Computed values

compound  space group  functional  result
RbK5O3  #12  HSE06  computed lowest direct bandgap 1.84 eV; computed E<sub>gap</sub> with SO coupling 1.76 eV
La<sub>2</sub>Rh<sub>3</sub>AlSi<sub>4</sub>  No. 115  r2SCAN  magnitude of e²qQ/h at the Al site 4.74 MHz; Al NQR frequency ν<sub>NQR</sub> (highest line) 1.42 MHz
Nb<sub>2</sub>Se  No. 129  r2SCAN+rVV10  N_4d(E<sub>F</sub>) of Nb in states/(eV·Nb atom) 0.80; N_4p(E<sub>F</sub>) of Se in states/(eV·Se atom) 0.14
La3InSn3  C2/m  HSE06  computed electronic band gap 0.00 eV
ytterbium iron garnet (Yb<sub>3</sub>Fe<sub>5</sub>O<sub>12</sub>)  -  r2SCAN+U  NN Fe–O separation 1.86 Å; NN Yb–O separation 2.34 Å
LaYGe2  Amm2  r2SCAN  mean atomic volume 25.0 Å3/atom
ScZnGe<sub>2</sub>  No. 139  r2SCAN  CIE 1976 lightness 80; a* -1; CIELAB b* 0.00; C* 1
RaThAs<sub>2</sub>  No. 166  HSE06  computed electronic band gap 0.72 eV